NH$_{2}$- and NH-terminated a-Si$_{3}$N$_{4}$ (rearranged structure), one impact of a neutral 5 eV Cl atom, θ = 0° from the surface normal, impact parameter b = 1.12 Å (N, depth 4.2 Å) and 0.41 Å (Si, depth 5.2 Å), T$_{slab}$ = 0 K, depth = 0 at the topmost host atom, negative above; r2SCAN molecular dynamics (remark: one trajectory, not a mean; a learned potential made the glass); instantaneous slab kinetic energy (t = 74.8 fs) 0.92 eV; instantaneous slab kinetic energy (t = 85.3 fs) 1.22 eV; instantaneous slab kinetic energy (t = 131.8 fs) 1.56 eV; instantaneous slab kinetic energy (t = 182.8 fs) 1.74 eV; instantaneous slab kinetic energy (t = 253.3 fs) 1.47 eV; instantaneous slab kinetic energy (t = 310.3 fs) 1.41 eV
partially F-exchanged Cl–Si(100)-(2×1), one Cl per dimer atom before 3.4 exchanges of Cl for F per nm², one impact of a neutral 25 eV Ar atom, at normal incidence onto a 0 K slab, aimed 0.1 Å from the highest Si, flight line 0.58 Å from F (1.5 Å above the top) and 0.10 Å from Si (at the top), depth below the top host atom, heights above it negative; r2SCAN molecular dynamics (remark: one trajectory, not a mean); instantaneous slab kinetic energy (t = 1.2 fs) 0.00 eV; instantaneous slab kinetic energy (t = 7.1 fs) 0.00 eV; instantaneous slab kinetic energy (t = 13.1 fs) 0.06 eV; instantaneous slab kinetic energy (t = 19.7 fs) 2.98 eV; instantaneous slab kinetic energy (t = 21.3 fs) 5.16 eV; instantaneous slab kinetic energy (t = 30.3 fs) 16.52 eV
monolayer of WS2, one impact of a neutral 25 eV H atom, incident along the normal, on a line that passes 0.49 Å from S at the top and 1.42 Å from W 1.6 Å below the top, slab at 0 K, depths below the host's highest atom, negative above it; r2SCAN molecular dynamics (remark: the pseudopotentials make the closest collision's repulsion too low; one trajectory, not a mean); instantaneous slab kinetic energy (t = 6.1 fs) 1.10 eV; instantaneous slab kinetic energy (t = 7.4 fs) 1.77 eV; instantaneous slab kinetic energy (t = 12.5 fs) 6.82 eV; instantaneous slab kinetic energy (t = 19.3 fs) 6.79 eV; instantaneous slab kinetic energy (t = 26.6 fs) 4.50 eV; instantaneous slab kinetic energy (t = 32.6 fs) 3.36 eV
free monolayer of h-BN, one impact of a neutral 25 eV Ne atom, incident along the normal, aimed at a point 0.1 Å from the highest B atom, on a line that passes 0.10 Å from B at the top and 1.38 Å from N at the top, slab at 0 K, depths below the host's highest atom, negative above it; r2SCAN molecular dynamics (remark: one trajectory, not a mean); instantaneous slab kinetic energy (t = 49.7 fs) 9.07 eV; instantaneous slab kinetic energy (t = 89.8 fs) 10.17 eV; instantaneous slab kinetic energy (t = 172.7 fs) 12.35 eV